First-principles data

Q: What does LAK on r²SCAN geometries give for a Zn atom (bonded to 4 O at 1.94 to 2.07 Å) in non-crystalline Ga-Zn oxide of metal composition Ga:Zn = 1:5 (defect-free quenched configuration #3) (remark: such values missed their lab check; a learned potential made the glass)?
A: The quadrupole coupling C_Q of ⁶⁷Zn is 34.0 MHz.

Q: What does LAK on r²SCAN geometries give for a Zn atom (bonded to 4 O; 3.65 Å from the defect) at an O vacancy holding two H (charge +2; as one H on metal and a hydroxyl; the missing O was bonded to 2 Ga and 1 Zn; nearest metals Ga at 1.7 Å, Ga at 1.9 Å, Zn at 2.3 Å, Zn at 2.7 Å and Ga at 3.4 Å) in amorphous Ga-Zn oxide (Ga:Zn = 1:1) (remark: such values missed their lab check; a learned potential made the glass)?
A: The quadrupole coupling C_Q of ⁶⁷Zn is 14.0 MHz.